Z-phase TaCrN (P4/nmm) by HISS -> computed band gap 0.0 eV
Fe3Ir, (100) film, about 8 Å thick ({0001} on the underlying hexagonal axes), with Co for the outermost Fe by hybrid DFT (HSE06) (remark: doubtful) -> net moment 2.1 μB per atom
ordered In$_{0.25}$Al$_{0.75}$P (No. 160), neutral In-on-P antisite defect (site 1 of 4), 32-atom cell, from the pure elements by vdW-DF-cx (remark: doubtful: it includes the strain energy of another functional's geometry) -> defect formation energy 2.7 eV
Ga$_3$In$_2$ScN$_6$ (No. 156) by MACE-MPA-0 (machine-learned potential) -> shear modulus (Hill average) 52.97 GPa, Young's modulus (Hill average) 138.0 GPa, elastic constant C11 194.2 GPa, elastic constant C12 75.04 GPa, elastic constant C13 71.01 GPa, elastic constant C33 229.4 GPa
TaVCSi (No. 164), substitutional O on the C site (next to 6 V), 1 in 8 by AM05 (remark: doubtful: it includes the strain energy of another functional's geometry) -> substitution energy -1.9 eV
NiAuIn2 (P-3m1) by DFT (PBEsol) -> lowest optical phonon at the zone centre (negative if imaginary) 106.2 cm⁻¹
PtSrSb (No. 187) by DFT (r2SCAN) -> lattice constant a 4.532 Å, lattice constant c 4.540 Å, density 8.319 g/cm³, mean distance to the nearest neighbour 2.899 Å, shortest distance between two atoms 2.616 Å [experiment: a = 4.504, c = 4.507 Å (ordered AlB2 type)]
SnAg$_2$Te$_3$ (No. 36), (100) surface plane, 20.2 Å film by DFT (PBEsol) -> ionization potential 4.7 eV
triclinic LuSb5TeO12 (P1) by SOGGA11 (remark: doubtful: it includes the strain energy of another functional's geometry) -> energy of mixing from Sb6TeO12 and Lu6TeO12 in the R-3 structure 54.45 meV/atom
PtCaAs (No. 26), (110) surface plane, 3.9 Å film by HISS -> computed smallest direct gap 1.191 eV
Sb$_2$TaVO$_8$ (No. 8) by DFT (r2SCAN) -> energy of formation -2.2 eV per atom
Sr2AsI, (11-20) film, about 9 Å thick (on the ordered crystal's own axes), with Sb for the outermost As by DFT-LDA -> computed smallest direct gap 0.926 eV